Y2MgAg3 (space group P-3m1, #164) by r2SCAN → hyperbolic bandwidth 0.00 eV, mean imaginary dielectric constant ε₂ due to interband transitions at wavelengths of 800 to 2500 nm 29
KZnBP2O8 (space group C2/c, #15) by r2SCAN → per-atom electron population of the occupied P(3p) states 1.1, VBM-referenced center of mass of the occupied P 3p partial DOS -5.32 eV, per-atom electron population of the occupied O(2p) states 5.1, VBM-referenced center of mass of the occupied O 2p partial DOS -2.92 eV
Ni2PdCu6 (space group P-6m2) by r2SCAN → N(E_F) 0.47 per eV per atom
HfTiAu2 (space group P4mm, #99) by r2SCAN → 5d-projected local density of states at the Fermi level per eV per hafnium atom 0.54, 3d-projected local density of states at the Fermi level per eV per titanium atom 0.78, 5d-projected local density of states at the Fermi level per eV per gold atom 0.050